With r²SCAN, we obtain for Ag1 Bi1 Ca1 (P-6m2, No. 187) (at the lattice parameters of CaAgSb) a nearest-neighbor distance averaged over all atoms of 2.917 Å and a ⟨d⟩ from the Bi site to its 3 NNs of 2.748 Å.

With r²SCAN, we obtain for Hg4 Se5 Sn1 (R-3m, No. 166) (at the lattice parameters of Pb4SnSe5) a nearest-neighbor distance averaged over all atoms of 2.883 Å and a ⟨d⟩ from the Hg site to its 6 NNs of 3.131 Å.

Calculations on Ag1 S2 V1 (R3m, No. 160) (at the lattice parameters of NaVS2) with PBEsol yield a nearest-neighbor distance averaged over all atoms of 2.522 Å and a ⟨d⟩ from the Ag site to its 6 NNs of 2.807 Å.

Calculations on Rb3SiTe3 (C2/m) (on the lattice of K3SiTe3) with PBEsol yield a nearest-neighbor distance averaged over all atoms of 2.905 Å and an average distance from the Rb site to its first coordination shell of 3.769 Å.

Calculations on Hg1 Pb4 Te5 (I4/mmm, No. 139) ((001) in-plane biaxial strain of +2%, no out-of-plane cell relaxation) with r²SCAN yield a nearest-neighbor distance averaged over all atoms of 3.128 Å, a shortest bond length from Pb to its first coordination sphere of 3.113 Å and a first-shell Pb bond distance (max.) of 3.369 Å.

Calculations on Mn1 Pt1 S1 Se3 (Pm, No. 6) (spiral magnetic structure, 120° turn angle) with rev-vdW-DF2 yield a nearest-neighbor distance averaged over all atoms of 2.413 Å.

With r²SCAN, we obtain for Ba2Sr2Zn (I4/mmm) (+2.25% uniaxial strain along [100], other dimensions held) a nearest-neighbor distance averaged over all atoms of 3.804 Å, a shortest bond length from Zn to its first coordination sphere of 3.549 Å and a first-shell Zn bond distance (max.) of 3.549 Å.

Calculations on Hf2 N4 V1 Zr1 (Pmmm, No. 47) (at the lattice parameters of Hf2ZrTiN4) with r²SCAN yield a nearest-neighbor distance averaged over all atoms of 2.216 Å and a ⟨d⟩ from the V site to its 6 NNs of 2.218 Å.